| Compound | Case | Functional | Remark | Isotropic hf interaction constant a of ⁶⁹Ga [MHz] | b(⁶⁹Ga) (axial hf term, A∥ = a + 2b) [MHz] |
|---|---|---|---|---|---|
| GaN | Ga-site Ta, charge +1, spin 1/2, about Cs symmetry, nucleus: Ga with 4 N at 1.93 to 1.97 Å, 3.28 Å from the atom with the most spin, mean of 2 alike | r2SCAN on HSE06 geometries | the isotropic part lacks core polarization; in a test radical the isotropic part was over 25% off the all-electron value | 49.5 | 2.14 |